First-principles data

Calculations on orthorhombic KLa₂AgS₄ (Cmcm) with r²SCAN+rVV10 yield a hole effective mass along [100] of 0.45 m₀, a mh* along c of 2.1 m₀ and a b-axis hole effective mass of 18 m₀.
With r2SCAN meta-GGA, we obtain for rhombohedral YNi₄ZnSn₂ (R3̄m) an elastic constant C11 of 204 GPa, an elastic constant C12 of 123 GPa, an elastic constant C13 of 80.1 GPa, an elastic constant C33 of 132 GPa, an elastic constant C44 of 44.8 GPa and an elastic constant C14 of -10.2 GPa.
With r²SCAN+rVV10, we obtain for C11H17F3N2O2 (P-1) an electron occupation of the 2p subshell per carbon atom of 2.7, a mean energy of the filled carbon 2p states measured from the valence band edge of -5.57 eV, an electron occupation of the 1s subshell per hydrogen atom of 0.7, a mean energy of the filled hydrogen 1s states measured from the valence band edge of -5.60 eV, an electron occupation of the 2p subshell per oxygen atom of 4.7 and a mean energy of the filled oxygen 2p states measured from the valence band edge of -3.51 eV.
With HSE06 hybrid DFT, we obtain for tetragonal AgInTe₂ (P4̄m2) a calculated bandgap of 0.7 eV. Measurements on AgInTe2 (I-42d) find a band gap of 1.0 eV (approximate).
With r²SCAN+U+rVV10, we obtain for KCrVBr6 (P-31c) an onset of opposite-spin states below the top of the valence band of 1.54 eV and an energy separation between the spin-up and spin-down conduction band minima of 1.64 eV.
With r2SCAN meta-GGA, we obtain for tetragonal Hf₂MoRu (P4/mmm) an elastic constant C11 of 306 GPa, an elastic constant C12 of 145 GPa, an elastic constant C13 of 119 GPa, an elastic constant C33 of 310 GPa, an elastic constant C44 of 79.8 GPa and an elastic constant C66 of 73.4 GPa.
With r²SCAN+rVV10, we obtain for triclinic C₈H₆BrIN₂O₃ (P1̄) an E_form of -0.1 eV atom⁻¹.
Calculations on Y4IrTe3 (Cmmm) with r²SCAN+rVV10 yield a minimum Y–Ir interatomic distance of 2.79 Å and a minimum Y–Te interatomic distance of 3.05 Å.
Calculations on tetragonal MgTaPt₂ (P4/mmm) with r2SCAN meta-GGA yield a shear modulus of 96.9 GPa, a Young modulus of 246 GPa, a Poisson coefficient of 0.27, a density ρ of 15.6 g/cm3, a B of 178 GPa and a universal anisotropy factor AU of 0.47.
Calculations on Sr6Pd2Cu (C2/m) with r²SCAN+rVV10 yield an elastic constant C46 of -0.3 GPa.
Calculations on C13H10I2N2O (C2/c) with r²SCAN+rVV10 yield an electron effective mass of 2.10 m₀.
Calculations on orthorhombic K₃MoO₄ (Pmn2₁) with r²SCAN+U yield a saturation magnetisation μ_0M_s of 0.069 T.
With r2SCAN meta-GGA, we obtain for orthorhombic ordered NiTe₀.₅Se₀.₅ (Amm2) an electron occupation of the 3d subshell per nickel atom of 8.9, a nickel 3d band centre (filled states only, Fermi level at zero) of -1.83 eV, an electron occupation of the 5s subshell per tellurium atom of 1.8, a tellurium 5s band centre (filled states only, Fermi level at zero) of -12.09 eV, an electron occupation of the 5p subshell per tellurium atom of 4.2 and a tellurium 5p band centre (filled states only, Fermi level at zero) of -4.08 eV.
Calculations on SrPtTe (P63/mmc) with HSE06 hybrid DFT yield a calculated band-gap energy (incl. SOC) of 0.00 eV.
With r²SCAN+U, we obtain for rhombohedral Cs₂NaTi₃F₁₂ (R3̄m) an onset of opposite-spin states below the top of the valence band of 4.59 eV and an energy separation between the spin-up and spin-down conduction band minima of 0.67 eV.
With r2SCAN meta-GGA, we obtain for monoclinic CoInSn₄ (C2/c) an average Bader volume of Co of 14.0 Å^3, an average Bader volume of In of 25.1 Å^3 and an average Bader volume of Sn of 25.9 Å^3.
With r²SCAN+rVV10, we obtain for C13H8Cu2N3O4 (Cc) a V/N of 11 Å^3/atom.
With r2SCAN meta-GGA, we obtain for Mn3B4 (Immm) a magnetic moment per atom of 1.0 μB/atom.
With r²SCAN+rVV10, we obtain for triclinic C₈H₇BaNO₅ (P1̄) a Vzz at the Ba nucleus of 8.83 ×10²¹ V/m², a ηQ(Ba) of 0.59, a magnitude of the Ba quadrupole coupling constant of 50.4 MHz, a highest ν_NQR(Ba) of 26.6 MHz, a Vzz at the N nucleus of -8.08 ×10²¹ V/m² and a ηQ(N) of 0.35.
Calculations on TiWMn2 (P4/mmm) with r2SCAN meta-GGA yield an absorptive part of the interband relative permittivity at 0.5 eV of 6.0, an absorptive part of the interband relative permittivity at 0.75 eV of 7.5, an absorptive part of the interband relative permittivity at 1 eV of 15, an absorptive part of the interband relative permittivity at 1.25 eV of 25, an absorptive part of the interband relative permittivity at 1.5 eV of 37 and an absorptive part of the interband relative permittivity at 2 eV of 46.
With r2SCAN meta-GGA, we obtain for V5Fe6Al (Immm) a DOS at the Fermi level of 0.90 per eV per atom.
Calculations on orthorhombic Y₃Cu₄Ge₄ (Immm) with r2SCAN meta-GGA yield an average interband ε₂ between 800 and 2500 nm of 18.
Calculations on orthorhombic Li(N₂H₄)₂(BH₄) (Pca2₁) with r²SCAN+rVV10 yield an electron effective mass me* along the a direction of 0.91 m₀, an effective mass of electrons along the crystallographic b axis of 4.1 m₀ and a me*[001] of 5.4 m₀.
Calculations on Sc3Ni4 (R-3) with r2SCAN meta-GGA yield an elastic constant C15 of -0.5 GPa.
With r²SCAN+rVV10 shifted to the HSE06 gap, we obtain for C7H7Br (P21) a principal refractive index at 589 nm (axis close to the bc-plane normal) of 1.75, a principal refractive index at 589 nm (axis inclined 3° to c) of 1.87 and a n (E ∥ b, λ = 589 nm) of 1.98.
With r2SCAN meta-GGA, we obtain for tetragonal Ta₁₄Ni (P4₂/mnm) a V/N of 18 Å^3/atom.
With r2SCAN meta-GGA, we obtain for Sc2ZrRu2 (Cmmm) a reflectance dip wavelength of 450 nm and a reflectance at the local minimum of the reflection spectrum of 44 %.
Calculations on tetragonal La₄YSe₅ (I4/mmm) with r²SCAN+rVV10 yield an elastic constant C11 of 121 GPa, an elastic constant C12 of 88.9 GPa, an elastic constant C13 of 22.5 GPa, an elastic constant C33 of 190 GPa, an elastic constant C44 of 17.3 GPa and an elastic constant C66 of 85.6 GPa.
Calculations on hexagonal CaMn₂Ga₉ (P6/mmm) with r2SCAN meta-GGA yield a maximum sphere-projected spin moment of 2.31 μB.
Calculations on francisite (BiCu₃O₂(SeO₃)₂Cl) with r²SCAN+U+rVV10 yield a saturation magnetisation μ_0M_s of 0.16 T.
With r²SCAN+U, we obtain for monoclinic Ca₃LuTi₄O₁₂ (Pm) an average Bader volume of Ca of 11.2 Å^3, an average Bader volume of Lu of 11.7 Å^3, an average Bader volume of Ti of 6.9 Å^3 and an average Bader volume of O of 12.5 Å^3.
Calculations on orthorhombic RuPt₂ (Cmcm) with r2SCAN meta-GGA yield a magnetic moment per atom of 0.0 μB/atom.